Computed values

Task: estimate the r2SCAN+rVV10 result for anatase TiO2 with 1 Mg for Ti and 2 Sb for Ti in 16 formula units (lowest arrangement found, stress-free, space group C2, the ideal anatase cell's axes a ≤ b) (remark: not checked against measurements; includes local shifts around the defects).
Answer: mean polar displacement Δ_Ti along a 0.010 Å, polar displacement parallel to b averaged over titanium sites 0.010 Å, average Ti polar off-centering along c 0.000 Å and ionic contribution to the polarization based on formal charges 1.5 μC/cm2

Task: estimate the DFT (PBEsol) result for anatase TiO2 with 1 In for Ti and 1 Cl for O in 16 formula units (lowest arrangement found, stress-free, space group Pm, the ideal anatase cell's axes a ≤ b) (remark: not checked against measurements; includes local shifts around the defects).
Answer: mean polar displacement Δ_Ti along a 0.045 Å, polar displacement parallel to b averaged over titanium sites 0.000 Å and average Ti polar off-centering along c 0.004 Å

Task: estimate the DFT (PBEsol) result for a perovskite (BaTiO3)_8 cell with 1 H inserted interstitially and In occupying 1 of the Ti positions (lowest arrangement found, stress-free, space group P1, pseudocubic axes a ≤ b ≤ c) (remark: not checked against measurements; includes local shifts around the defects).
Answer: mean polar displacement Δ_Ti along a 0.009 Å, polar displacement parallel to b averaged over titanium sites 0.037 Å and average Ti polar off-centering along c 0.152 Å

Task: estimate the r2SCAN+rVV10 result for perovskite BaTiO3 with 1 Ca for Ba and 1 Hf for Ti in 8 formula units (one quasi-random cell, stress-free, space group R3m, pseudocubic axes a ≤ b ≤ c) (remark: not checked against measurements; includes local shifts around the defects).
Answer: mean polar displacement Δ_Ti along a 0.104 Å, polar displacement parallel to b averaged over titanium sites 0.104 Å and average Ti polar off-centering along c 0.104 Å

Task: estimate the r2SCAN+rVV10 result for rutile-type TiO2 incorporating 1 Zn on the Ti sublattice and 1 Zn in the interstices per 8 formula units (lowest arrangement found, stress-free, space group P1, the ideal rutile cell's axes a ≤ b) (remark: not checked against measurements; functionals give different forms of the rutile cell; functionals disagree on whether it's polar; undoped rutile TiO2 comes out much too soft; includes local shifts around the defects).
Answer: mean polar displacement Δ_Ti along a 0.051 Å, polar displacement parallel to b averaged over titanium sites 0.025 Å and average Ti polar off-centering along c 0.021 Å

Q: What does DFT (LDA) give for perovskite CaTiO3 with 1 La for Ca and 1 Sc for Ti in 8 formula units (one quasi-random cell, stress-free, space group P1, pseudocubic axes a ≤ b ≤ c) (remark: not checked against measurements; the perovskite cell's tilts and polarity may come from its cation order; functionals disagree on how polar it is; includes local shifts around the defects)?
A: The mean polar displacement Δ_Ti along a is 0.002 Å, the polar displacement parallel to b averaged over titanium sites is 0.012 Å and the average Ti polar off-centering along c is 0.004 Å.

Task: estimate the r2SCAN+rVV10 result for perovskite BaTiO3 with 2 Bi for Ba and 2 Sc for Ti in 8 formula units (one quasi-random cell, stress-free, space group Cm, pseudocubic axes a ≤ b ≤ c) (remark: not checked against measurements; includes local shifts around the defects).
Answer: mean polar displacement Δ_Ti along a 0.010 Å, polar displacement parallel to b averaged over titanium sites 0.010 Å and average Ti polar off-centering along c 0.259 Å

Q: What does r2SCAN+rVV10 give for perovskite BaTiO3 with 4 Na for Ba and 4 Nb for Ti in 8 formula units (one quasi-random cell, stress-free, space group Cc, pseudocubic axes a ≤ b ≤ c) (remark: not checked against measurements; includes local shifts around the defects)?
A: The mean polar displacement Δ_Ti along a is 0.104 Å, the polar displacement parallel to b averaged over titanium sites is 0.118 Å and the average Ti polar off-centering along c is 0.118 Å.

Task: estimate the r2SCAN+rVV10 result for (Sc, Li) co-doped anatase TiO2 (1 Sc_Ti + 1 Li_i in 16 f.u.) (lowest arrangement found, stress-free, space group Pmm2, the ideal anatase cell's axes a ≤ b) (remark: not checked against measurements; includes local shifts around the defects).
Answer: mean polar displacement Δ_Ti along a 0.000 Å, polar displacement parallel to b averaged over titanium sites 0.000 Å and average Ti polar off-centering along c 0.002 Å

Q: What does r2SCAN+rVV10 give for rutile TiO2 with 1 Zn for Ti and 2 Sb for Ti in 16 formula units (lowest arrangement found, stress-free, space group P1, the ideal rutile cell's axes a ≤ b) (remark: not checked against measurements; the rutile cell can't hold a distortion that may lower it; functionals disagree on whether it's polar; its symmetry isn't settled; undoped rutile TiO2 comes out much too soft; includes local shifts around the defects)?
A: The mean polar displacement Δ_Ti along a is 0.026 Å, the polar displacement parallel to b averaged over titanium sites is 0.013 Å and the average Ti polar off-centering along c is 0.002 Å.

Task: estimate the DFT (LDA) result for Ba/Hf co-doped SrTiO3 perovskite (4 Ba replacing Sr and 4 Hf replacing Ti per 8 f.u.) (one quasi-random cell, stress-free, space group Cc, pseudocubic axes a ≤ b ≤ c) (remark: not checked against measurements; omits the quantum motion that keeps real SrTiO3 non-polar; includes local shifts around the defects).
Answer: mean polar displacement Δ_Ti along a 0.059 Å, polar displacement parallel to b averaged over titanium sites 0.088 Å and average Ti polar off-centering along c 0.088 Å

Q: What does r2SCAN+rVV10 give for TiO2 in the rutile structure ((101) film clamped to the lattice of SnO2, space group P1, the ideal rutile cell's axes) (remark: not checked against measurements; functionals disagree on how polar it is; undoped rutile TiO2 comes out much too soft)?
A: The mean polar displacement Δ_Ti along a is 0.005 Å, the polar displacement parallel to b averaged over titanium sites is 0.001 Å and the average Ti polar off-centering along c is 0.003 Å.

Q: What does DFT (LDA) give for Bi/K co-doped perovskite BaTiO3 (1 Bi_Ba + 1 K_Ba per 8 f.u.) (lowest arrangement found, stress-free, space group P4mm, pseudocubic axes a ≤ b ≤ c) (remark: not checked against measurements; functionals give different space groups; includes local shifts around the defects)?
A: The mean polar displacement Δ_Ti along a is 0.000 Å, the polar displacement parallel to b averaged over titanium sites is 0.000 Å and the average Ti polar off-centering along c is 0.173 Å.

Task: estimate the r2SCAN+rVV10 result for perovskite CaTiO3 with 2 substitutional Gd_Ca and 1 V_Ca in 8 formula units (lowest arrangement found, stress-free, space group Pm, pseudocubic axes a ≤ b ≤ c) (remark: not checked against measurements; the perovskite cell's tilts and polarity may come from its cation order; includes local shifts around the defects).
Answer: mean polar displacement Δ_Ti along a 0.000 Å, polar displacement parallel to b averaged over titanium sites 0.034 Å and average Ti polar off-centering along c 0.088 Å

Task: estimate the DFT (PBEsol) result for perovskite BaTiO3 with 2 K for Ba and 2 Nb for Ti in 8 formula units (one quasi-random cell, stress-free, space group Cm, pseudocubic axes a ≤ b ≤ c) (remark: not checked against measurements; includes local shifts around the defects).
Answer: mean polar displacement Δ_Ti along a 0.074 Å, polar displacement parallel to b averaged over titanium sites 0.074 Å and average Ti polar off-centering along c 0.150 Å

Q: What does r2SCAN+rVV10 give for an anatase TiO2 supercell of 16 formula units with 1 Pb and 2 Ta substituting for Ti (lowest arrangement found, stress-free, space group P1, the ideal anatase cell's axes a ≤ b) (remark: not checked against measurements; includes local shifts around the defects)?
A: The mean polar displacement Δ_Ti along a is 0.018 Å, the polar displacement parallel to b averaged over titanium sites is 0.004 Å and the average Ti polar off-centering along c is 0.002 Å.

Q: What does DFT (LDA) give for Bi/Sc co-doped SrTiO3 perovskite (1 Bi replacing Sr and 1 Sc replacing Ti per 8 f.u.) (one quasi-random cell, stress-free, space group R3, pseudocubic axes a ≤ b ≤ c) (remark: not checked against measurements; omits the quantum motion that keeps real SrTiO3 non-polar; includes local shifts around the defects)?
A: The mean polar displacement Δ_Ti along a is 0.071 Å, the polar displacement parallel to b averaged over titanium sites is 0.071 Å and the average Ti polar off-centering along c is 0.071 Å.

Task: estimate the DFT (LDA) result for an anatase TiO2 supercell of 16 formula units with 3 Sb and 1 Li substituting for Ti (lowest arrangement found, stress-free, space group C2, the ideal anatase cell's axes a ≤ b) (remark: not checked against measurements; includes local shifts around the defects).
Answer: mean polar displacement Δ_Ti along a 0.006 Å, polar displacement parallel to b averaged over titanium sites 0.006 Å, average Ti polar off-centering along c 0.000 Å and ionic contribution to the polarization based on formal charges 0.7 μC/cm2